Computed values

| Formula | Space group | System | Theory | Result |
|---|---|---|---|---|
| In2SeS | R3m, rhombohedral | - | DFT (LDA) | direction-averaged hole mass m_h (harmonic mean) 0.142 mₑ; VRH shear modulus G 19.75 GPa; E_Hill 50.49 GPa; C11 77.99 GPa; C12 27.79 GPa |
| MgZn3O4 | P-4m2 | +3% uniaxial strain along [110] | rigid-ion Morse (force field) | strain energy per atom 1.539 meV per atom; σ (uniaxial, tension positive) 1.524 GPa |